PBEsol predicts that Al₄Ga₃La (P4/mmm, tetragonal) has a bulk modulus B_0 of 72 GPa.
HSE06 predicts that PdCoRuW (Pmmm, orthorhombic) has a cell volume per atom of 13.8 Å³ per atom.